DFT results

At the HSE06 level, neutral nickel on the zirconium site in Ni3ZrGe2Si2 in Pm, no. 6 (calculated in a cell of 32 atoms) shows a density of states within about 0.4 eV of the Fermi energy of 0.354 states/eV per atom.

At the r2SCAN level, Ga4CuAu3Sr2 in C222, no. 21 shows a density of states within about 0.4 eV of the Fermi energy of 0.431 states/eV per atom.

According to r2SCAN+D3(BJ), V3Zr3C in Fd-3m, no. 227 has a density of states within about 0.4 eV of the Fermi energy of 1.223 states/eV per atom.

According to r2SCAN+SOC, a neutral scandium vacancy (site 1 of 2) in Pd12Sc3Sb in P4/mmm, no. 123 (calculated in a cell of 32 atoms) has a density of states within about 0.4 eV of the Fermi energy of 0.618 states/eV per atom.

At the PBEsol level, a (100) slab of In5Pt in P21/m, no. 11 (4.2 Å thick film) shows a density of states within about 0.4 eV of the Fermi energy of 0.621 states/eV per atom.

At the HISS level, Sn substituting for Ge in Rh3Ge2 in P-3m1 (1 in 12) (remark: doubtful) shows a density of states within about 0.4 eV of the Fermi energy of 0.222 states/eV per atom.

At the PBEsol level, SmN in Fm-3m, no. 225 shows a density of states within about 0.4 eV of the Fermi energy of 3.244 states/eV per atom, a degree of spin polarisation around EF of 99.67 %, a GH of 87.45 GPa, a Young's modulus E in the Hill approximation of 217.0 GPa, a second-order elastic constant C11 of 266.5 GPa and a second-order elastic constant C12 of 76.06 GPa.

According to PBEsol, Mo2V in I4/mmm, no. 139 has a density of states within about 0.4 eV of the Fermi energy of 0.579 states/eV per atom.

According to LDA, TaSe2 in Cmce has a density of states within about 0.4 eV of the Fermi energy of 0.693 states/eV per atom.

According to r2SCAN, PdMgSrGe2 in I-4m2, no. 119 has a density of states within about 0.4 eV of the Fermi energy of 0.347 states/eV per atom.

At the PBEsol level, neutral palladium on the silicon site (next to 1 Ir, 4 Ni and 4 Pd) in Ni2PdIrSi2 in P4mm, no. 99 (calculated in a cell of 24 atoms) shows a density of states within about 0.4 eV of the Fermi energy of 0.668 states/eV per atom.

At the HSE06 level, BiAg3Se4 in Pmn21, no. 31 shows a density of states within about 0.4 eV of the Fermi energy of 0.219 states/eV per atom.